Task: estimate the HSE06 on r2SCAN geometries result for β-phase Ga2O3 (C2/m) at a doping level of 1.6×10²¹ cm⁻³ (Ti substituting for 4.17% of the Ga atoms) (neutral impurity under periodic boundary conditions, site surrounded by 6 O, site-symmetry group m (Cs), cell held at the undoped r2SCAN lattice, without spin-orbit coupling) (remark: not checked against measurements).
Answer: total magnetic moment per dopant 1 Bohr magnetons, local spin moment m_Ti 0.88 Bohr magnetons and spin magnetic moment on the atoms coordinating Ti -0.03 Bohr magnetons

Task: estimate the TASK on r2SCAN geometries result for SnO2 (P42/mnm) doped on the Sn site at an atomic ratio Mo/(Mo + Sn) = 2.08% (5.7×10²⁰ cm⁻³) (non-SOC calculation, ordered array of neutral impurities, host at its undoped r2SCAN lattice constants) (remark: not checked against measurements).
Answer: total magnetic moment per dopant 1.99 Bohr magnetons, local spin moment m_Mo 1.80 Bohr magnetons and spin magnetic moment on the atoms coordinating Mo -0.12 Bohr magnetons